DFT results

crystal; space group; case; functional; remark; formation energy [eV/atom]
ZnMg3S3Te; Pm; -; r²SCAN; -; -1.3
intermetallic RhCuIn3; I4mm; -; BEEF-vdW; -; -0.1
Li2MgSi (lithium magnesium silicide); F-43m; -; RPA@r²SCAN; -; -0.3
MoZrSi2C4; P3m1; P3m1-type order, 30% pairs of dissimilar atoms; GGA-PBEsol; -; 0.1
InAlPt4Hf4Sb2; I-4; -; PET-OMat-S (machine-learned potential); -; -0.9
intermetallic PdAgZnGa; F-43m; -; r²SCAN; -; -0.3
Cs2FeF5 (cesium iron fluoride); P4/mmm; -; HSE; doubtful: it includes the strain energy of another functional's geometry; -2.9
Zr5Ge (zirconium germanide); P-62m; -; LDA; doubtful: it includes the strain energy of another functional's geometry; -0.2
Hf2ZrGeO8; Cm; -; MACE-MPA-0+D3(BJ) (machine-learned potential); -; -3.2
Fe2Li2Sr3O5Se2; I4/mmm; -; GGA-PBEsol; -; -1.9
intermetallic NiCu6; C2/m; -; HSE; doubtful: it includes the strain energy of another functional's geometry; 0.1
Sn2GeTe6; R-3; -; optPBE-vdW; -; -0.1
AlInBAs3; P3m1; P3m1-type order, 50% pairs of dissimilar atoms; GAM; doubtful: it includes the strain energy of another functional's geometry; 0.3
CsRbNiH4 (cesium rubidium nickel hydride); I-4m2; -; r²SCAN; -; -0.2
intermetallic PdNiSn4; P4/mmm; -; HSE; doubtful: it includes the strain energy of another functional's geometry; -0.3
intermetallic RhCo6Pt; P-6m2; -; HSE; doubtful: it includes the strain energy of another functional's geometry; -0.1
Zr3PtS6Se2; R-3m; -; LAK; doubtful: it includes the strain energy of another functional's geometry; -1.3
SrLa3Te4 (strontium lanthanum telluride); Cmmm; -; r²SCAN; -; -1.9
V5Ir; Cmmm; -; GGA-PBEsol; -; -0.3
Sc4Sb2PTe; P4/mmm; -; r²SCAN; -; -1.3
CaSiSe3; Pm-3m; -; r²SCAN+D3(BJ)-ATM; -; -0.7
Pt2Au; Fd-3m; -; LDA; -; 0.3
intermetallic Ag9Cu; C2/m; -; GGA-PBEsol; -; 0.0
Sr3PbHf2O9; P-3m1; -; SCAN; -; -3.1
BaPtO3; P6322; -; HSE; -; -1.6
H5NCl2; Imm2; -; PET-OMat-S+D3(BJ) (machine-learned potential); -; -0.8
Co3Ni3Pt2; Pmmm; -; HSE; doubtful: it includes the strain energy of another functional's geometry; -0.3
Sc2MnNiO6 (scandium manganese nickel oxide); P21/c; -; N12; doubtful: it includes the strain energy of another functional's geometry; -2.3
CrNi2Te4; C2/m; -; optPBE-vdW; doubtful: it includes the strain energy of another functional's geometry; -0.1
MoTaV4Zr2Ge4; I4mm; -; optB88-vdW; doubtful: it includes the strain energy of another functional's geometry; -0.4
AlGa3Sn4Se4; Pm; -; LDA; doubtful: it includes the strain energy of another functional's geometry; -0.2
Ga3In5N4As4; R3m; -; GGA-PBEsol; -; 0.0